Calculated properties

Nb6NiGa [Pm-3] by SOGGA => calculated band gap 0.00 eV
Rb2HfCl4Br2 [I4/m] by DD-RSH-CAM => calculated band gap 7.09 eV